According to r2SCAN+rVV10, Sn3MgO4 [Amm2] has a computed energy band gap of 1.10 eV.

According to GW (G0W0 from r2SCAN), triclinic Zn<sub>3</sub>P<sub>2</sub>O<sub>8</sub> [P-1] (-1.5% uniaxial strain along [010]) has a computed energy band gap of 6.13 eV.

According to DFT (LDA), trigonal GaInPSb [P3m1] (on the lattice of InGaAsSb) has a computed energy band gap of 0.00 eV.

According to HLE17, cotunnite-type CaH<sub>2</sub> has a computed energy band gap of 4.16 eV.

According to HSE12s, Hf2Zr2Se7Te [Cm] (+1% uniaxial strain along [001]) has a computed energy band gap of 0.36 eV.

At the DFT-HSE06 level, orthorhombic scandium silver tin sulfide (ScAgSnS<sub>4</sub>) [Imma] shows a computed energy band gap of 0.95 eV.

According to DFT-HSE06, orthorhombic W<sub>4</sub>ReMo<sub>3</sub>Sn<sub>4</sub> intermetallic [Amm2] (+1.5% biaxial strain in the (100) plane) has a computed energy band gap of 0.00 eV.

According to DFT-r2SCAN, monoclinic HgAg<sub>2</sub>SiSTe<sub>3</sub> [Cm] has a computed energy band gap of 0.63 eV.

At the PBEsol+DMFT level, Co2Ni2Cu3 [Imm2] (-0.5% uniaxial strain along [001]) shows a computed energy band gap of 0.00 eV.

According to r2SCAN+D3(BJ), orthorhombic BaIr<sub>2</sub>Ga<sub>5</sub> intermetallic [Immm] has a computed energy band gap of 0.00 eV.

At the DFT-PBEsol level, Sr [Im-3m] (+1.5% biaxial strain in the (111) plane, other dimensions held) shows a computed energy band gap of 0.00 eV. Experiment gives unstrained Sr (fcc, Fm-3m) a band gap of 0 eV (a metal, no gap).

According to DFT-HSE06, monoclinic silver aluminum gallium telluride (Ag<sub>4</sub>AlGa<sub>3</sub>Te<sub>8</sub>) [C2] has a computed energy band gap of 1.35 eV.

According to DFT-HSE06, tetragonal chromium vanadium niobium nitride (CrVNbN<sub>3</sub>) [I4mm] (on the lattice of CrTiNbN3) (remark: doubtful) has a computed energy band gap of 0.00 eV.

According to MN15-L, rhombohedral Ge<sub>3</sub>Si<sub>3</sub>C<sub>4</sub> [R3m] has a computed energy band gap of 0.00 eV.

At the HSE06+D3(BJ) level, orthorhombic HAlS<sub>2</sub> [Pmn2<sub>1</sub>] shows a computed energy band gap of 2.71 eV.

According to GW (G0W0 from PBEsol), orthorhombic strontium tin fluoride (Sr<sub>3</sub>SnF<sub>2</sub>) [Cmcm] (at 1 GPa) has a computed energy band gap of 1.52 eV.

According to r2SCAN+D3(BJ), monoclinic C<sub>3</sub>H<sub>6</sub>NSb [C2/c] (at 3 GPa) has a computed energy band gap of 3.53 eV.

At the LDA (VWN) level, orthorhombic yttrium tantalum oxide (YTaO<sub>4</sub>) [Cmc2<sub>1</sub>] shows a computed energy band gap of 3.52 eV. Experimentally, YTaO4 (phase not stated) has an optical gap of 5.0 eV (luminescence excitation spectrum).

At the DFT (LDA) level, L12 Fe<sub>3</sub>Ge shows a computed energy band gap of 0.00 eV.

At the vdW-DF2 level, α-CO (at 1 GPa) shows a computed energy band gap of 5.63 eV.

According to DFT-HSE06, tetragonal Bi<sub>2</sub>TmO<sub>4</sub>Cl [P4/mmm] has a computed energy band gap of 0.00 eV.

At the B1WC level, rhombohedral Pb<sub>5</sub>Mg<sub>2</sub>Se<sub>2</sub>Te<sub>5</sub> [R3m] shows a computed energy band gap of 0.90 eV.

According to rVV10, cubic CmPt<sub>2</sub> [Fd-3m] (+1% uniaxial strain along [111]) has a computed energy band gap of 0.00 eV.

At the DSH level, YSeF [C2/m] shows a computed energy band gap of 3.97 eV.